R-3m Sb(0001) on C2/m Pt3Si(11-1)
functional: r2SCAN+rVV10
work of interfacial separation: 1.60 J m⁻²
closest atomic contact across the interface: 2.53 angstrom
ΔΦ (Sb relative to Pt3Si): -1.31 eV

BaMg2As2(0001) (P-3m1)/SrIn2P2(0001) (P63/mmc) interface
functional: r2SCAN+rVV10 with HSE06 band edges
barrier height for holes going from BaMg2As2 to SrIn2P2: -0.943 eV
barrier height for electrons going from SrIn2P2 to BaMg2As2: -0.372 eV

HfTe3 bilayer
functional: r2SCAN+rVV10
kn: 54.8 GPa/nm
shear stiffness: 14.3 GPa/nm
vertical gap between the layers' outermost atomic centres: 3.34 angstrom

Cu(111) (Fm-3m) deposited on RhF3(0001) (R-3c), fit 3
functional: r2SCAN+rVV10
closest atomic contact across the interface: 1.93 angstrom
interfacial dipole energy: -2.00 eV

HfO2(−111) (baddeleyite structure) with an Au(001) overlayer
functional: r2SCAN+rVV10
remark: this method failed a lab check: a work of adhesion's change between two substrates
work of separation (WoS): 0.850 J m⁻²
work of adhesion (capped at twice the metal surface energy): 0.853 J m⁻²
equilibrium wetting angle θeq: 113 °

Ba3Y4O9 (R32)
functional: r²SCAN
mass density: 5.55 g/cm³
energy above the convex hull of competing phases: 24 meV atom⁻¹
crystal binding energy relative to isolated atoms: 6.47 eV per atom

ZnGa2O4(100) (Fd-3m) deposited on KTaO3(100) (Pm-3m)
functional: r2SCAN+rVV10
work of interfacial separation: 2.24 J m⁻²
closest atomic contact across the interface: 1.90 angstrom
interfacial dipole energy: 3.25 eV

Fm-3m Rb2Te(110) on Pm-3m BaSnO3(110)
functional: r2SCAN+rVV10 with HSE06 band edges
barrier height for holes going from Rb2Te to BaSnO3: 2.07 eV
barrier height for electrons going from BaSnO3 to Rb2Te: 2.01 eV

MnIr(110) (P4/mmm) deposited on Nb(100) (Im-3m)
functional: r2SCAN+rVV10
work of interfacial separation: 4.66 J m⁻²
closest atomic contact across the interface: 2.39 angstrom
ΔΦ (MnIr relative to Nb): 1.23 eV

Tl2O(0001) (R-3m)/BaAl2O4(0001) (P6322) interface
functional: r2SCAN+rVV10 with HSE06 band edges
barrier height for holes going from Tl2O to BaAl2O4: 2.14 eV
barrier height for electrons going from BaAl2O4 to Tl2O: -2.53 eV

Y3Au on amorphous ZrO2
functional: r²SCAN
remark: a learned potential made the glass; this method failed a lab check: effective work function on HfO₂
effective work function of the metal on the dielectric: 3.60 eV

monolayer WSi2N4 on Sb(0001)
functional: r2SCAN+rVV10 with HSE06 band edges
remark: this method failed a lab check: a barrier's change between two contacts, against spectra
n-SBH: 1.23 eV
p-SBH: 1.46 eV

RbLaSe2(0001) (R-3m) deposited on BaGeO3(001) (P212121)
functional: r2SCAN+rVV10
work of interfacial separation: 0.282 J m⁻²
closest atomic contact across the interface: 2.75 angstrom
interfacial dipole energy: -0.666 eV

VN(100) (Fm-3m)/ZnAl2O4(100) (Fd-3m) stack
functional: r2SCAN+rVV10 with HSE06 band edges
remark: this method failed a lab check: a barrier's change between two metals on one substrate
n-SBH: 2.75 eV
p-SBH: 3.29 eV

CdSe(100) (F-43m)/CuSbS2(001) (Pnma) interface
functional: r2SCAN+rVV10 with HSE06 band edges
barrier height for holes going from CdSe to CuSbS2: -0.110 eV
barrier height for electrons going from CuSbS2 to CdSe: -0.359 eV

potassium osmium oxide KOs2O6 (#2)
functional: r²SCAN
rigidity modulus: 60 GPa
Young's modulus (Y): 150 GPa

GaGeTe(0001) (R-3m)/GaAs(111)B (F-43m) interface
functional: r2SCAN+rVV10 with HSE06 band edges
barrier height for holes going from GaGeTe to GaAs: -0.557 eV
barrier height for electrons going from GaAs to GaGeTe: -1.06 eV

monolayer SnSe2 on Al(111)
functional: r2SCAN+rVV10
remark: the sheet didn't stay whole
unrelaxed interfacial cleavage energy: 4.01 J m⁻²
interface distance d: 2.00 angstrom
WF of the contact: 4.13 eV
vacuum-level shift ΔE_vac upon sheet adsorption: 1.49 eV

CoGa(110) (Pm-3m)/NdS2(010) (P21/c) stack
functional: r2SCAN+rVV10 with HSE06 band edges
remark: this method failed a lab check: a barrier's change between two metals on one substrate; 4f levels left out
n-SBH: -0.121 eV
p-SBH: 1.14 eV

Fd-3m C(100) on R-3c TeO3(01-12)
functional: r2SCAN+rVV10
work of interfacial separation: 2.45 J m⁻²
closest atomic contact across the interface: 1.35 angstrom
interfacial dipole energy: -3.81 eV

YSi2(11-20) (P6/mmm) deposited on TlInSe2(100) (I4/mcm)
functional: r2SCAN+rVV10
remark: this method failed a lab check: work of separation
work of interfacial separation: 0.474 J m⁻²

RbLaS2(10-14) (R-3m)/B4C(010) (Cm) interface
functional: r2SCAN+rVV10 with HSE06 band edges
barrier height for holes going from RbLaS2 to B4C: -0.676 eV
barrier height for electrons going from B4C to RbLaS2: -1.03 eV

SrHfO3(101) (Pnma) deposited on Ge(100) (Fd-3m), fit 3
functional: r2SCAN+rVV10
work of interfacial separation: 1.02 J m⁻²
closest atomic contact across the interface: 1.91 angstrom
interfacial dipole energy: -1.62 eV

MgAl2Se4(0001) (R-3m)/CuGaSe2(101) (I-42d) interface
functional: r2SCAN+rVV10 with HSE06 band edges
barrier height for holes going from MgAl2Se4 to CuGaSe2: 0.0700 eV
barrier height for electrons going from CuGaSe2 to MgAl2Se4: 0.665 eV

CdS(10-10) (P63mc)/TlInTe2(110) (I4/mcm) interface
functional: r2SCAN+rVV10 with HSE06 band edges
barrier height for holes going from CdS to TlInTe2: -1.55 eV
barrier height for electrons going from TlInTe2 to CdS: -0.268 eV

Pt3Ge2(100) (Pnma)/BeSe(110) (F-43m) stack, fit 3
functional: r2SCAN+rVV10 with HSE06 band edges
remark: this method failed a lab check: a barrier's change between two metals on one substrate
n-SBH: 1.72 eV
p-SBH: 1.62 eV

Ama2 Sr2GeSe4(100) on C2/m As2Te3(001), fit 2
functional: r2SCAN+rVV10
work of interfacial separation: 0.438 J m⁻²
closest atomic contact across the interface: 2.59 angstrom
interfacial dipole energy: -1.06 eV

Ge4As2Te7(0001) (R-3m) deposited on InSe(0001) (P63/mmc)
functional: r2SCAN+rVV10
work of interfacial separation: 0.290 J m⁻²
closest atomic contact across the interface: 3.96 angstrom
interfacial dipole energy: -0.149 eV

Bi2Se3(0001) (R-3m) deposited on InSe(0001) (R3m)
functional: r2SCAN+rVV10
work of interfacial separation: 0.274 J m⁻²
closest atomic contact across the interface: 3.75 angstrom
interfacial dipole energy: -0.0280 eV

ZnRh2O4(111) (Fd-3m) deposited on InF3(01-12) (R-3c)
functional: r2SCAN+rVV10
work of interfacial separation: 1.25 J m⁻²
closest atomic contact across the interface: 1.91 angstrom
interfacial dipole energy: -1.06 eV

I4/m Ti5Te4(100) on P-3m1 Co2AlSi2(0001)
functional: r2SCAN+rVV10
work of interfacial separation: 0.714 J m⁻²
closest atomic contact across the interface: 2.43 angstrom
ΔΦ (Ti5Te4 relative to Co2AlSi2): -1.21 eV

La(0001) (P63/mmc) deposited on Ti5Si3(0001) (P63/mcm)
functional: r2SCAN+rVV10
work of interfacial separation: 2.60 J m⁻²
closest atomic contact across the interface: 2.83 angstrom
ΔΦ (La relative to Ti5Si3): -1.05 eV